Within SOGGA, NiAs-type IrSn (P63/mmc) (remark: without LO-TO splitting) is found to have a highest phonon wavenumber at q = 0 (without LO–TO splitting) of 181 cm-1.